Calculated properties

Cu8PdCa3 (#160) by r²SCAN → interband ε2 at 0.5 eV 100, interband ε2 at 0.75 eV 60, interband ε2 at 1 eV 45, interband ε2 at 1.25 eV 23, interband ε2 at 1.5 eV 15, interband ε2 at 2 eV 11